Computed values

- Sc4Pt2AgZn(11-20) (space group No. 166), film thickness 7.0 Å: HISS (remark: doubtful: it includes the strain energy of another functional's geometry) specific surface energy 1.3 J/m2
- RaCoO6At (space group No. 149): LDA direction-averaged hole mass m_h (harmonic mean) 4.215 m_0
- Mg4NbPd5(110) (space group No. 123), film thickness 8.3 Å: PET-MAD-S 1.6 (machine-learned potential) specific surface energy 1.4 J/m2
- BaScAs (space group No. 129), point defect Sb(As), site fraction 1/8: HSE06 substitutional energy 0.6 eV
- PtSi2 (space group Pnnm), Ir substituting for Pt, 1 in 8: PBEsol substitutional energy 0.1 eV
- silver tetrathioarsenate (space group No. 31): HSE06 calculated HOMO-LUMO energy gap ΔE_HL 1.650 eV
- Cs2K2ZnSb2 (space group No. 166), neutral point defect V(Sb), supercell size: 28 atoms, reference: pure elements: PBEsol energy of formation 2.4 eV
- IrPdSi2 (space group Pmc21): PET-MAD-S 1.6 (machine-learned potential) formation energy -0.7 eV atom⁻¹
- Ga7AlTe3Se5 (space group No. 156): MACE-MPA-0+D3(BJ) (machine-learned potential) arithmetic mean of the Voigt and Reuss shear moduli 18.90 GPa, Young's modulus E in the Hill approximation 47.82 GPa, C11 74.33 GPa, C12 22.51 GPa, C13 17.56 GPa, C33 48.75 GPa
- Ti10NiSnSb4 (space group C2), neutral Ni-on-Ti antisite (15-fold site), 32-atom cell: r²SCAN average outward movement of the atoms coordinating the defect site -0.007 Å, max. displacement of host atoms 0.152 Å
- Zn2SnGeN4 (space group Pc): PET-OMat-S+D3(BJ) (machine-learned potential) mean atomic volume 13 Å³/atom
- CrAl3(0001) (space group No. 194), film thickness 9.1 Å: r²SCAN (remark: doubtful) work function 4.4 eV
- Au2Cu2Sn (space group No. 107), point defect Pt(Au) (10-fold site), site fraction 1/10: LDA (remark: doubtful: it includes the strain energy of another functional's geometry) substitutional energy -0.3 eV
- Ag2HgSiS4 (space group No. 121), point defect Ga(Hg), site fraction 1/4: r²SCAN lattice parameter along the a axis 5.560 Å, c lattice constant 11.53 Å, ⟨d⟩ from the doped site to its 4 NNs 2.489 Å, relative variation of the volume per atom -0.628 %
- GaPOS3 (space group No. 1): HSE06 formation energy -0.9 eV atom⁻¹
- VNi2Ge(010) (space group No. 11), film thickness 5.7 Å: PBEsol calculated energy band gap 0.0 eV